Computed values

Crystal	Case	Functional	Remark	Result
the reaction SiHCl3* → SiHCl2* + Cl* on Si-terminated NbSi2(10-12) precovered with 16.9 Nb per nm²	1.53 nm² cell	r2SCAN+rVV10//rev-vdW-DF2	the same calculation in rev-vdW-DF2 missed its lab check on clean surfaces' barriers; the surface itself rearranges; counts from the reactant's rearranged layer; the layer is metastable; the path may rise further; only an estimate, as no saddle converged; a reactant or product has no intact minimum	TS energy vs. gas-phase reactant -0.85 eV
reaction Ru(Me-amd)2(CO)2* → Ru(CH3NC(CH3)NCH2)(Me-amd)(CO)2* + H* on Ru(10-15) precovered with 5.9 Si per nm²	1.69 nm² cell, Me-amd: N,N'-dimethylacetamidinate	RPBE//rev-vdW-DF2	-	TS energy vs. gas-phase reactant 1.07 eV
the reaction N2H4* → 2 NH2* on Mo(110) precovered with 5.3 Cl per nm²	1.12 nm² cell	r2SCAN+rVV10//rev-vdW-DF2	the same calculation in rev-vdW-DF2 missed its lab check on clean surfaces' barriers; the layer rearranges into a higher form than its reference, and a lower one may exist; any barrier to entering the layer is left out	TS energy vs. gas-phase reactant -1.23 eV
reaction Ir(EtCp)(CO)2* → Ir(EtCp)(CO)* + CO* on Ir(111) precovered with 1.9 (EtCp) per nm²	1.61 nm² cell	rev-vdW-DF2	this method missed its lab check on clean surfaces' barriers	TS energy vs. gas-phase reactant -2.65 eV
the reaction HCHO* → CH2* + O* on Rh(111) precovered with 1.9 acac per nm²	1.57 nm² cell, acac: acetylacetonate	optB88-vdW//rev-vdW-DF2	the same calculation in rev-vdW-DF2 missed its lab check on clean surfaces' barriers; any barrier to entering the layer is left out	TS energy vs. gas-phase reactant -0.07 eV
the reaction SiF4* → SiF3* + F* on Si-terminated tetragonal WSi2(112) precovered with 14.5 Si per nm²	1.24 nm² cell	r2SCAN+rVV10//rev-vdW-DF2	the same calculation in rev-vdW-DF2 missed its lab check on clean surfaces' barriers; the barrier may be far too high, as the path may not begin at the reactant's lowest pose; the search may have missed a lower arrangement of the layer; DFT didn't follow the whole path	TS energy vs. gas-phase reactant 0.46 eV; transition-state destabilisation relative to the clean surface, both energies referenced to the gas (positive = less stable) -0.24 eV
reaction CoCp2* → Co(cyclo[CCHCHCHCH])(Cp)* + H* on Co/Si-terminated CoSi(100) precovered with 5.1 CH3 per nm²	1.56 nm² cell	optB88-vdW//rev-vdW-DF2	the same calculation in rev-vdW-DF2 missed its lab check on clean surfaces' barriers; any barrier to entering the layer is left out	TS energy vs. gas-phase reactant -0.87 eV
the reaction Rh(CH2CHCH2)(CO)2* → Rh(CH2CHCH)(CO)2* + H* on Al/Rh-terminated RhAl(110) precovered with 2.0 CH3CH(CH2)CH3 per nm²	1.01 nm² cell	rev-vdW-DF2	this method missed its lab check on clean surfaces' barriers; the barrier may be too high, as the path starts above the reactants' lowest state	TS energy vs. gas-phase reactant -2.11 eV; transition-state destabilisation relative to the clean surface, both energies referenced to the gas (positive = less stable) -0.25 eV